Calculated properties

| Crystal | Symmetry | Case | Method | Remark | Result | expt. |
|---|---|---|---|---|---|---|
| TiSiO4 | #164 | using the GeSiO4 cell parameters | r2SCAN meta-GGA | - | hole mass (harmonic mean over directions) 1.166 m_e | - |
| Cd5SnS2Se4 | #156 | - | DFT (PBEsol) | doubtful | hole mass (harmonic mean over directions) 1.339 m_e | - |
| Mg6SnZnSe8 | #12 | - | DFT (PBE) | doubtful: the gap is so narrow that the bands may be inverted | hole mass (harmonic mean over directions) 0.578 m_e | - |
| Mg2HgZnTe4 | #160 | - | DFT-LDA | - | hole mass (harmonic mean over directions) 0.187 m_e | - |
| SnZrO3 | #99 | - | mBJ | - | hole mass (harmonic mean over directions) 0.639 m_e | - |
| Li2NbBiO6 | #146 | - | PW91 | - | hole mass (harmonic mean over directions) 2.255 m_e | - |
| Pb3STe2 | #139 | under biaxial strain of +0.8% in the (001) plane | DFT-LDA | doubtful | hole mass (harmonic mean over directions) 0.123 m_e | - |
| Sc2TiSiO7 | #8 | uniaxially strained by -0.5% along [100] | DFT (PBEsol) | doubtful | hole mass (harmonic mean over directions) 4.535 m_e | - |
| Y2ScAlO6 | #123 | - | DFT (PBE) | doubtful | hole mass (harmonic mean over directions) 0.725 m_e | - |
| HfGe2SiO8 | #47 | uniaxially strained by +0.5% along [001] | DFT-LDA | - | hole mass (harmonic mean over directions) 1.801 m_e | - |
| WO3 | #63 | - | vdW-DF-cx | doubtful | hole mass (harmonic mean over directions) 1.574 m_e | - |
| MgLa2GeO6 | #123 | - | r2SCAN meta-GGA | doubtful | hole mass (harmonic mean over directions) 1.099 m_e | - |
| Ba2ScNbO6 | #123 | under biaxial strain of -3% in the (001) plane | DFT (PBEsol) | doubtful | hole mass (harmonic mean over directions) 1.545 m_e | - |
| SnGeS3Se | P1 | +1.5% biaxial strain in the (001) plane | optB86b-vdW | doubtful | hole mass (harmonic mean over directions) 0.616 m_e | - |
| CdZnSc4O8 | #216 | [110]–[001] shear strain: +4.5% | DFT (PBEsol) | - | hole mass (harmonic mean over directions) 0.937 m_e; energy relative to the unstrained cell 6.189 meV/atom; shear stress 3.561 GPa | - |
| In2ScAlN4 | #8 | uniaxially strained by -2% along [100] | DFT (PBE) | - | hole mass (harmonic mean over directions) 1.256 m_e; energy relative to the unstrained cell 3.004 meV/atom; uniaxial stress, positive in tension -3.341 GPa | - |
| ordered Ga0.5Al0.5N | #156 | under biaxial strain of +1.6% in the (0001) plane | revPBE+D3(BJ) | - | hole mass (harmonic mean over directions) 0.577 m_e | - |
| NaTlZn2F6 | #25 | at a pressure of 2.5 GPa | SCAN | doubtful | hole mass (harmonic mean over directions) 1.504 m_e | - |
| Mo4SSe7 | Pm | +1% uniaxial strain along [100] | r²SCAN+D3(BJ) | - | hole mass (harmonic mean over directions) 0.875 m_e; energy relative to the unstrained cell 1.097 meV/atom; uniaxial stress, positive in tension 1.732 GPa | - |
| SrCaZr2O6 | #123 | - | DFT (PBE) | doubtful | hole mass (harmonic mean over directions) 1.253 m_e | - |
| SbP4TaO10 | #7 | under biaxial strain of -1% in the (010) plane | DFT (PBE) | doubtful | hole mass (harmonic mean over directions) 1.688 m_e | - |
| NiAs-type BaO | P63/mmc | - | AM05 | doubtful | hole mass (harmonic mean over directions) 0.765 m_e | - |
| SnGe5N8 | R-3m | - | r²SCAN+rVV10 | doubtful | hole mass (harmonic mean over directions) 0.798 m_e | - |
| CdIn2Se2Te2 | C2 | +3% uniaxial strain along [100] | DFT-LDA | - | hole mass (harmonic mean over directions) 0.156 m_e; energy relative to the unstrained cell 4.368 meV/atom; uniaxial stress, positive in tension 1.508 GPa | - |
| ordered Ga0.5Al0.5Sb | #8 | - | DFT (PBE) | - | hole mass (harmonic mean over directions) 0.140 m_e | - |
| SnSi5C6 | #5 | at a pressure of 5 GPa | GFN1-xTB (tight binding) | - | hole mass (harmonic mean over directions) 0.798 m_e | - |
| Sb2Te3 | Pnma | - | PBE+D3(BJ) | doubtful | hole mass (harmonic mean over directions) 1.329 m_e | Sb2Te3 (R-3m): hole mass 0.34 m_e (lower valence band, pocket principal axis m2) |
| Sr2LaNbO6 | #25 | under biaxial strain of +1.5% in the (001) plane | DFT (PBEsol) | doubtful | hole mass (harmonic mean over directions) 3.579 m_e | - |
| ordered In0.75Al0.25N | #6 | uniaxially strained by +2% along [100] | mBJ | - | hole mass (harmonic mean over directions) 0.466 m_e | - |
| ordered Sn0.125Si0.875C | #160 | [0001]–[1-100] shear strain: +3.6% | DFT (PBEsol) | - | hole mass (harmonic mean over directions) 0.613 m_e; energy relative to the unstrained cell 6.098 meV/atom; shear stress 4.910 GPa | - |
| ordered AlSe0.75S0.25 | #156 | - | PBEsol+D3(BJ) | - | hole mass (harmonic mean over directions) 0.447 m_e | - |
| GeSi2N4 | #6 | under biaxial strain of -1.5% in the (100) plane | GFN1-xTB (tight binding) | - | hole mass (harmonic mean over directions) 2.076 m_e; energy relative to the unstrained cell 5.016 meV/atom; mean in-plane stress, positive in tension -4.590 GPa | - |